DFT results

single In adatom on a free-standing pristine InSe monolayer, at the site where it adsorbs by r²SCAN+rVV10 (remark: this method missed its lab check) -> d_⊥ from the sheet mid-plane 4.72 angstrom
single Pb adatom on a free-standing pristine GaSe monolayer, transition state for permeation through the layer by r²SCAN+rVV10 (remark: the top is a crossing of two electronic states) -> d_⊥ from the sheet mid-plane 2.73 angstrom, q_Bader(Pb) 0.37 e, Pb magnetic moment (Hirshfeld) 0.57 Bohr magnetons, total magnetisation 0 Bohr magnetons, d_min(Pb–Se) 2.54 angstrom, d_min(Pb–Ga) 2.71 angstrom
single Bi atom on freestanding pristine monolayer 1H-MoTe₂, at the site where it adsorbs by r²SCAN+rVV10 (remark: this method missed its lab check) -> d_⊥ from the sheet mid-plane 4.72 angstrom
one Al atom on a free-standing 1H-MoS₂ monolayer with an S tetravacancy, two adjacent sites vacant in both the top and bottom faces, transition state for permeation through the layer by r²SCAN+rVV10 -> d_⊥ from the sheet mid-plane 0.09 angstrom, q_Bader(Al) 1.52 e, Al magnetic moment (Hirshfeld) 0.01 Bohr magnetons, total magnetisation 1 Bohr magnetons, d_min(Al–S) 2.32 angstrom, d_min(Al–Mo) 2.38 angstrom